DFT results

According to SevenNet-0 (machine-learned potential), YGaScInN4 (space group Pmm2) (remark: doubtful: the cell and its end members may not have kept one structure) has a mixing energy relative to Y2ScInN4 and Ga2ScInN4 in the Pmmm structure of 15.03 meV/atom.
At the DFT-r2SCAN level, a neutral Cd-site vacancy (V_Cd) (site 1 of 2) in MgCdZnO3 (space group Cm) (36-site supercell) shows a total magnetic moment per cell of 2 μ_B and a highest spin magnetic moment among all atomic sites of 0.318 μ_B.
According to DFT-PBE, a Ti dopant on a vanadium site (Ti_V) in NbV2WSi8 (space group Pmmm) (site fraction 1/4) has a density of states within about 0.4 eV of the Fermi energy of 0.347 states/eV per atom.
At the AM05 level, Al2Ni (space group P-3m1) shows a calculated band gap of 0.00 eV.